HfZrO4 (Pc), Ga on Hf's site next to W on Hf's site, polar orthorhombic phase, Hf and Zr in alternate (001) planes, charge 0, spin 1/2, about C1 symmetry, nucleus: O with 1 W at 2.04 Å, 2 Zr at 2.15 to 2.33 Å and 1 Hf at 2.31 Å, 2.04 Å from the atom with the most spin by DD-PBE0 on HSE06 geometries -> a_iso(¹⁷O) 0.39 MHz, axial component of the ¹⁷O hyperfine tensor, (A∥ − A_iso)/2 -5.07 MHz, ¹⁷O quadrupolar coupling constant C_Q -2.15 MHz, local spin population from Voronoi analysis 0.041 electrons
baddeleyite-type hafnium oxide, (S_O–Ca_Hf) defect complex, charge -1, spin 1/2, on the O site with 3 Hf at a mean 2.08 Å, about C1 symmetry, nucleus: O with 3 Hf at 2.08 to 2.15 Å, 2.57 Å from the atom with the most spin by r²SCAN on HSE06 geometries (remark: this charge is never the stable one; in a test radical the isotropic part was over 25% off the all-electron value) -> a_iso(¹⁷O) -8.59 MHz, axial component of the ¹⁷O hyperfine tensor, (A∥ − A_iso)/2 -5.66 MHz
monoclinic gallium oxide, (Li_Ga–Fe_Ga) defect complex, charge 0, spin 5/2, on the Ga site with 4 O at a mean 1.84 Å and the Ga site with 6 O at a mean 2.00 Å, about C1 symmetry, nucleus: O with 1 Li at 2.00 Å and 2 Ga at 2.01 to 2.02 Å, 4.3 Å from the atom with the most spin by PBEsol on HSE06 geometries (remark: not a gapped ground state in this method) -> a_iso(¹⁷O) -4.75 MHz, axial component of the ¹⁷O hyperfine tensor, (A∥ − A_iso)/2 -19.1 MHz, ¹⁷O quadrupolar coupling constant C_Q -8.84 MHz, local spin population from Voronoi analysis 0.664 electrons
alpha-alumina (R3̄c, No. 167), (Zr_Al–Ca_Al) defect complex, charge -1, spin 1/2, about C3 symmetry, nucleus: O with 4 Al at 1.83 to 1.99 Å, 4.36 Å from the atom with the most spin, mean of 3 alike by PBEsol on HSE06 geometries -> a_iso(¹⁷O) -0.81 MHz, axial component of the ¹⁷O hyperfine tensor, (A∥ − A_iso)/2 -0.23 MHz, ¹⁷O quadrupolar coupling constant C_Q 2.00 MHz, local spin population from Voronoi analysis 0.001 electrons
baddeleyite (zirconia), point defect Tc_Zr, charge +1, spin 1, about C1 symmetry, nucleus: O with 1 Tc at 1.92 Å and 2 Zr at 2.16 to 2.23 Å, 1.92 Å from the atom with the most spin by r²SCAN on HSE06 geometries (remark: in a test radical the isotropic part was over 25% off the all-electron value) -> a_iso(¹⁷O) -7.61 MHz, axial component of the ¹⁷O hyperfine tensor, (A∥ − A_iso)/2 -5.25 MHz
MgO (magnesium oxide), (Ti_Mg–Ga_Mg) defect complex, charge 0, spin 1/2, about C2v symmetry, nucleus: O with 5 Mg at 2.10 to 2.14 Å and 1 Ti at 2.11 Å, 2.11 Å from the atom with the most spin, mean of 2 alike by DD-PBE0 on HSE06 geometries (remark: this charge is never the stable one) -> a_iso(¹⁷O) -1.06 MHz, axial component of the ¹⁷O hyperfine tensor, (A∥ − A_iso)/2 -4.21 MHz, ¹⁷O quadrupolar coupling constant C_Q 1.06 MHz, local spin population from Voronoi analysis 0.029 electrons
InGaZnO₄ (IGZO) (P2/m, No. 10), (W_In–Li_Zn) defect complex, Ga and Zn ordered in rows, charge +1, spin 1/2, on the In site with 6 O at a mean 2.19 Å, about C1 symmetry, nucleus: O with 1 W at 2.00 Å, 1 Zn at 2.06 Å and 2 In at 2.22 to 2.24 Å, 2.0 Å from the atom with the most spin by PBEsol on HSE06 geometries (remark: sensitive to the k-mesh) -> a_iso(¹⁷O) -7.44 MHz, axial component of the ¹⁷O hyperfine tensor, (A∥ − A_iso)/2 -4.78 MHz, ¹⁷O quadrupolar coupling constant C_Q -0.55 MHz, local spin population from Voronoi analysis 0.045 electrons
rutile GeO2 (P42/mnm), vacancy of O next to a vacancy of O, charge +1, spin 1/2, about C2h symmetry, nucleus: O with 3 Ge at 1.86 to 1.97 Å, 1.97 Å from the atom with the most spin, mean of 4 alike by PBEsol on HSE06 geometries -> a_iso(¹⁷O) -48.6 MHz, axial component of the ¹⁷O hyperfine tensor, (A∥ − A_iso)/2 -6.93 MHz, ¹⁷O quadrupolar coupling constant C_Q 7.13 MHz, local spin population from Voronoi analysis 0.046 electrons
alpha-quartz SiO2 (P3221), Mg on Si's site next to interstitial Na, charge 0, spin 1/2, about C1 symmetry, nucleus: O with 1 Si at 1.64 Å, 1 Mg at 1.97 Å and 1 Na at 2.46 Å, with the most spin by PBEsol on HSE06 geometries -> a_iso(¹⁷O) -34.8 MHz, axial component of the ¹⁷O hyperfine tensor, (A∥ − A_iso)/2 -68.9 MHz, ¹⁷O quadrupolar coupling constant C_Q -6.15 MHz, local spin population from Voronoi analysis 0.448 electrons
bixbyite indium oxide, (Zn_In–Zn_In) defect complex, charge -1, spin 1/2, on the In site with 6 O at a mean 2.18 Å and the In site with 6 O at a mean 2.19 Å, about C1 symmetry, nucleus: O with 1 Zn at 2.07 Å and 2 In at 2.25 Å, with the most spin by DD-PBE0 on HSE06 geometries (remark: this charge is never the stable one) -> a_iso(¹⁷O) -36.3 MHz, axial component of the ¹⁷O hyperfine tensor, (A∥ − A_iso)/2 -111 MHz, ¹⁷O quadrupolar coupling constant C_Q -12.9 MHz, local spin population from Voronoi analysis 0.736 electrons
cubic yttrium oxide (Ia3̄, No. 206), (V_Y–N_O) defect complex, charge 0, spin 1, on the Y site with 6 O at a mean 2.28 Å, about C1 symmetry, nucleus: O with 1 N at 1.26 Å and 2 Y at 2.61 to 2.63 Å, 1.26 Å from the atom with the most spin by DD-PBE0 on HSE06 geometries -> a_iso(¹⁷O) -27.7 MHz, axial component of the ¹⁷O hyperfine tensor, (A∥ − A_iso)/2 24.7 MHz, ¹⁷O quadrupolar coupling constant C_Q -8.16 MHz, local spin population from Voronoi analysis 0.544 electrons
anatase TiO2 (I41/amd), Sc on Ti's site, charge 0, spin 1/2, about C2v symmetry, nucleus: O with 3 Ti at 1.92 to 2.00 Å, 2.69 Å from the atom with the most spin, mean of 4 alike by r²SCAN on HSE06 geometries (remark: a lower, rearranged state exists; in a test radical the isotropic part was over 25% off the all-electron value) -> a_iso(¹⁷O) -11.8 MHz, axial component of the ¹⁷O hyperfine tensor, (A∥ − A_iso)/2 -8.55 MHz
A-type lanthanum oxide, (Oᵢ–Ge_La) defect complex, charge 0, spin 1/2, about C1 symmetry, nucleus: O with 1 Ge at 1.76 Å and 3 La at 2.55 to 3.11 Å, part of the defect, 2.19 Å from the atom with the most spin by PBEsol on HSE06 geometries (remark: this charge is never the stable one) -> a_iso(¹⁷O) -43.4 MHz, axial component of the ¹⁷O hyperfine tensor, (A∥ − A_iso)/2 -61.8 MHz, ¹⁷O quadrupolar coupling constant C_Q 5.96 MHz, local spin population from Voronoi analysis 0.394 electrons
ZrSiO4 (I41/amd), La on Zr's site next to Y on Zr's site, charge 0, spin 1, about C1 symmetry, nucleus: O with 1 Si at 1.60 Å, 1 Y at 2.29 Å and 1 La at 2.40 Å, 5.61 Å from the atom with the most spin by DD-PBE0 on HSE06 geometries (remark: the defect's images may have set the spin's place) -> a_iso(¹⁷O) -9.16 MHz, axial component of the ¹⁷O hyperfine tensor, (A∥ − A_iso)/2 -29.8 MHz, ¹⁷O quadrupolar coupling constant C_Q -6.38 MHz, local spin population from Voronoi analysis 0.357 electrons